DFT results

When gallium-site rhodium in cubic GaSb is calculated with r²SCAN+rVV10 with HSE06 band edges (remark: a lower state may be missing), the highest stable charge is 0.00 e.

When an H atom (of a hydroxyl; nearest O at 0.969 and 2.54 Å; its O has Zn at 1.99 Å (which has 5 O), Zn at 2.05 Å (4 O)) at interstitial H (charge -1; as a hydroxyl; nearest metals Zn at 2.3 Å, Zn at 2.4 Å, Zn at 2.5 Å, In at 2.5 Å and Zn at 2.8 Å) in In-Ga-Zn oxide (amorphous, 5:1:6 metal atomic ratio) is calculated with LAK on r²SCAN geometries (remark: such values missed their lab check, which had only other elements; a learned potential made the glass; it may ionize in a larger cell; metals trap two of the electrons, and in HSE06 such forms are almost never as stable as charge +1), the quadrupole coupling C_Q of ²H is 0.286 MHz and the field-gradient asymmetry η is 0.05.

When the surface reaction RuH<sub>2</sub>(PF<sub>3</sub>)<sub>4</sub>(ad) → RuH<sub>2</sub>(PF<sub>3</sub>)<sub>3</sub>(ad) + PF<sub>3</sub>(ad) on Al-terminated RuAl(100) after deposition of 14.9 Al atoms/nm² (1.61 nm² cell) is calculated with r²SCAN+rVV10//rev-vdW-DF2 (remark: the same calculation in rev-vdW-DF2 missed its lab check on clean surfaces' barriers; the layer is metastable; the clean surface's value is doubtful), the energy of the transition state less that on the clean surface, both relative to the gas is 0.35 eV.

When interstitial Si near the interface of Si4O5N2 on Si(001) (4.4 Å into the amorphous Si4O5N2 from interface 1, bonded to 1 N + 1 O at charge +2, bonded to 1 H + 1 N + 1 O + 1 Si at charge 0) is calculated with HISS (remark: one site in one model; the defect moves or rebonds away from this site; the same calculation in HSE06 missed its lab check), the effective correlation energy U (charge +1) is -0.92 eV.

When a C atom (in C2H8NOSn; bonded to 3 H and N; one of 2 alike) of the adsorbed product of the step (O)2Sn(NMe2)2* + H2O → (O)2Sn(NMe2)(OH)* + HNMe2 (earlier: Sn(NMe2)4 binds at O-H and loses NMe2 as HNMe2, then the grafted group loses NMe2 as HNMe2 to another O-H) on hydroxylated rutile SnO2(110), with 4.7 terminal OH and 4.7 bridging OH per nm² (coverage 0.78 per nm²) is calculated with PBEsol ΔSCF on r²SCAN+rVV10 geometries (remark: its lab check passed, but had no case like this; one NMe2 had taken a further hydrogen beforehand, which the equation doesn't show; the product may have lower forms), the core-level C 1s binding energy (from the vacuum level of the adsorbate-free surface, calibrated to one measured line) is 291.16 eV.

We ran ωB97M-V//r²SCAN+rVV10 on the etch step NF3(g) → F (on 1 Zn) + NF2 (on 1 S) (NF3 breaking its N-F bond) on sphalerite-type ZnS(110), clean surface (1.22 nm² cell) (remark: not checked against measurements) and found that its activation barrier (from the adsorbed state) is 0.96 eV, its transition-state energy (relative to the separated reactants) is 0.69 eV, its reverse barrier is 0.92 eV and its overall barrier (largest rise from any state to a later one) is 0.96 eV.

We ran LDA on r²SCAN+rVV10 geometries on a freestanding (-111)-oriented monoclinic Hf<sub>0.5</sub>Zr<sub>0.5</sub>O<sub>2</sub> (P21/c) thin film with a thickness of 6 cation layers (Hf and Zr in alternate planes, with 2 H2O taken up on each face, doped with 1 La for Hf and 1 interstitial H per 44 Å² cell, dopants in the middle layers) (remark: not checked against measurements) and found that its solution energy (taking up hexagonal La2O3 and H2O and giving off monoclinic HfO2) is 0.482 eV per La.

When an O atom (in C11H10Co2O5; bonded to C; O-C 1.14 Å) of the adsorbed product of the step CCTBA → CO* + C11H10Co2O5* (CCTBA dissociates at its Co-C bond) on bare Co(0001) surface (coverage 1.19 per nm²) is calculated with r²SCAN ΔSCF on r²SCAN+rVV10 geometries (remark: its lab check passed, but had no case like this; the product may have lower forms; a charge-transfer final state, so the main line may lie higher), the core-level O 1s binding energy (from the Fermi level, calibrated to one measured line) is 532.66 eV.